Ag1 Al9 Cu1 Ti1 [P4mm], cadmium substitutional on aluminum (Cd_Al) (next to 8 Al, 2 Cu and 2 Ti), substituted fraction x = 1/36 / HSE12s / DOS near EF (about ±0.4 eV): 0.321 states/eV per atom
Pt9 Sn1 Zn2 [P4/mmm] / r2SCAN meta-GGA / DOS near EF (about ±0.4 eV): 0.670 states/eV per atom